* CsTl3Cl4 (space group Im-3m, cubic): r²SCAN+rVV10 average volume per atom 29.0 A^3/atom
* CaTi(BO3)2 (space group R-3, rhombohedral): DD-r²SCANH Eg^dir − Eg (DD-r2SCANH) 0.00 eV
* PdGaCl5 (space group Pnna, orthorhombic): DFT-r2SCAN average volume per atom 27.6 A^3/atom
* CaRuP (space group P4/nmm, tetragonal): r²SCAN+rVV10 density 5.23 g/cm^3, decomposition energy (negative if stable) 63 meV atom⁻¹, crystal binding energy relative to isolated atoms 5.07 eV/atom, DOS at EF 0.66 per eV per atom